crystal & symmetry & method & result \\
\hline
Bi1 K1 O6 Ra1 Te1 & P4/nmm & r2SCAN shifted to the HSE06 gap with spin–orbit coupling & calculated offset of the absorption onset above the band gap 1.24 eV; absorption threshold for vertical transitions at α = 10 μm⁻¹ 3.73 eV; absorption coefficient at 589 nm from direct transitions 0.00 per μm; ideal solar cell efficiency η (thickness L = 0.5 μm, direct absorption) 0.7 % \\
Mn1 O8 P2 W1 & P21/m & r2SCAN+U shifted to the HSE06 gap & calculated offset of the absorption onset above the band gap 0.44 eV; absorption threshold for vertical transitions at α = 10 μm⁻¹ 5.32 eV; absorption coefficient at 589 nm from direct transitions 0.10 per μm; ideal solar cell efficiency η (thickness L = 0.5 μm, direct absorption) 7.5 % \\
C11H4O3S2 & P21 & r2SCAN+rVV10 shifted to the HSE06 gap & calculated offset of the absorption onset above the band gap 0.00 eV; absorption threshold for vertical transitions at α = 10 μm⁻¹ 2.01 eV; ideal solar cell efficiency η (thickness L = 0.5 μm, direct absorption) 27.3 % \\
Mn1 Nb1 O6 V1 & P21/m & r2SCAN+U shifted to the HSE06 gap & calculated offset of the absorption onset above the band gap 0.01 eV; absorption threshold for vertical transitions at α = 10 μm⁻¹ 3.25 eV; absorption coefficient at 589 nm from direct transitions 0.00 per μm; ideal solar cell efficiency η (thickness L = 0.5 μm, direct absorption) 12.8 % \\
C15H14N2 & Fdd2 & r2SCAN+rVV10 shifted to the HSE06 gap & calculated offset of the absorption onset above the band gap 0.06 eV; absorption threshold for vertical transitions at α = 10 μm⁻¹ 3.03 eV; absorption coefficient at 589 nm from direct transitions 0.00 per μm; ideal solar cell efficiency η (thickness L = 0.5 μm, direct absorption) 3.3 % \\
As2 Ba2 Ge1 & P21/c & r2SCAN+rVV10 shifted to the HSE06 gap & calculated offset of the absorption onset above the band gap 0.29 eV; absorption threshold for vertical transitions at α = 10 μm⁻¹ 1.60 eV; absorption coefficient at 589 nm from direct transitions 20 per μm; ideal solar cell efficiency η (thickness L = 0.5 μm, direct absorption) 22.9 % \\
Fr1 Na1 Te1 & P4/nmm & r2SCAN shifted to the HSE06 gap with spin–orbit coupling & calculated offset of the absorption onset above the band gap 0.22 eV; absorption threshold for vertical transitions at α = 10 μm⁻¹ 3.45 eV; absorption coefficient at 589 nm from direct transitions 0.00 per μm; ideal solar cell efficiency η (thickness L = 0.5 μm, direct absorption) 12.7 % \\
PbHgBr4 & C2/m & r2SCAN+rVV10 shifted to the HSE06 gap & calculated offset of the absorption onset above the band gap 0.62 eV; absorption threshold for vertical transitions at α = 10 μm⁻¹ 3.60 eV; absorption coefficient at 589 nm from direct transitions 0.00 per μm; ideal solar cell efficiency η (thickness L = 0.5 μm, direct absorption) 2.4 % \\
Cd2 Ni2 O6 Pb1 & C2/m & r2SCAN+U shifted to the HSE06 gap & calculated offset of the absorption onset above the band gap 1.15 eV; absorption threshold for vertical transitions at α = 10 μm⁻¹ 3.33 eV; absorption coefficient at 589 nm from direct transitions 0.15 per μm; ideal solar cell efficiency η (thickness L = 0.5 μm, direct absorption) 7.5 % \\
Ac2 Fe1 Mn1 O6 & Cmmm & r2SCAN+U shifted to the HSE06 gap & calculated offset of the absorption onset above the band gap 0.22 eV; absorption threshold for vertical transitions at α = 10 μm⁻¹ 3.67 eV; absorption coefficient at 589 nm from direct transitions 0.00 per μm; ideal solar cell efficiency η (thickness L = 0.5 μm, direct absorption) 8.3 % \\
BiFePaO6 & Cmm2 & r2SCAN+U shifted to the HSE06 gap & calculated offset of the absorption onset above the band gap 0.40 eV; absorption threshold for vertical transitions at α = 10 μm⁻¹ 2.90 eV; absorption coefficient at 589 nm from direct transitions 1.8 per μm; ideal solar cell efficiency η (thickness L = 0.5 μm, direct absorption) 18.6 % \\
Ba1 Cs2 Pa1 Se4 & P2/m & r2SCAN+rVV10 shifted to the HSE06 gap & calculated offset of the absorption onset above the band gap 0.26 eV; absorption threshold for vertical transitions at α = 10 μm⁻¹ 4.24 eV; absorption coefficient at 589 nm from direct transitions 0.00 per μm; ideal solar cell efficiency η (thickness L = 0.5 μm, direct absorption) 8.2 % \\